Crystal  Case  Method  Remark  Energy of the initial state relative to the neutral dangling bond alone, H2 in the gas and an electron at the conduction edge of Si0.5Ge0.5 [eV]  Energy of the transition state relative to the neutral dangling bond alone, H2 in the gas and an electron at the conduction edge of Si0.5Ge0.5 [eV]  Energy of the final state relative to the neutral dangling bond alone, H2 in the gas and an electron at the conduction edge of Si0.5Ge0.5 [eV]
•Si≡(Ge,O,Si) dangling bond near the interface of the HfO2/SiO2/Si0.5Ge0.5(001) stack with the Si0.5Ge0.5 strained to Si  0.4 Å into the Si0.5Ge0.5 from interface 4, the lower (001) face of Si0.5Ge0.5 against SiO2, total charge -1, reaction: Si-H + H in a bond of the channel → bare Si + H2  HSE  one path at one site in one model; the bonds that change differ from those named; this method missed its lab check  -0.98  0.52  -0.10